First-principles data

| compound | space group | case | functional | computed energy gap [eV] | experiment |
|---|---|---|---|---|---|
| InGaAl2P3As | Pmm2 | - | HSE06@PBE | 2.1 | - |
| alpha-GeS | - | - | HSE06@PBE | 1.7 | band gap = 1.65 eV (orthorhombic, direct) |
| LiAgI2O6 | P3 | - | HSE06@PBE | 3.6 | - |
| ScTaGaAl | Pmm2 | (110) surface, thickness t = 7.1 Å | GGA-PBE | 0.0 | - |